* amorphous HfO₂ with 6.7×10¹⁴ OH/cm², reaction [CH3S]* + HfCl4 → Cl* + [CH3S]HfCl3 at a full inhibitor layer of methanethiol (bound by MeSH + OH* → CH3S* + H2O; 3.3 per nm²), supercell area of 1.19 nm²: r2SCAN+rVV10 (remark: not checked against measurements; one patch of a glass that a learned potential made) net reaction energy with reactants and products at infinite separation 0.05 eV